optPBE-vdW run on Y2Ru3RhSi4 (P-4m2), neutral Rh-on-Ru antisite (site 3 of 3), 30-atom cell finished: density of electronic states g(E) within roughly 0.4 eV on either side of the Fermi level = 0.437 states/eV per atom
hybrid DFT (HSE06) run on orthorhombic Ba2PtSi (Amm2) finished: density of electronic states g(E) within roughly 0.4 eV on either side of the Fermi level = 0.440 states/eV per atom